Computed values

At the PBEsol ΔSCF on r²SCAN+rVV10 geometries level, an F atom (bonded to B) of intact adsorbed BF3 on amorphous HfO2 with 6.7 F per nm² (coverage 0.84 per nm²) (remark: its lab check passed, but had no case like this; one small patch, and a learned potential made the glass; the surface is metastable, as it has a lower form) shows a F 1s binding energy (referenced to the vacuum level of the adsorbate-free surface, calibrated to one measured line) of 691.77 eV.